1. Ru2GaAl (Fm-3m), on the lattice of Co2GaAl: hybrid DFT (HSE06) computed energy band gap 0.00 eV
2. GeSi3 (Pmma), +2% uniaxial strain along [100]: GFN1-xTB (tight binding) computed energy band gap 0.23 eV
3. L10 VIr (P4/mmm), +0.5% biaxial strain in the (100) plane: DFT (PBEsol) computed energy band gap 0.00 eV
4. La2O (P4/mmm): WC computed energy band gap 0.00 eV
5. Ba3MoO6 (R-3): TPSSh computed energy band gap 3.47 eV
6. Cd2Be3S2Te3 (R3m): DFT (PBEsol) computed energy band gap 0.15 eV
7. Cs2AlBr5 (P4/mmm): DFT (PBEsol) computed energy band gap 2.56 eV
8. Ag2NaIrH6 (Fm-3m): evGW@r²SCAN computed energy band gap 4.69 eV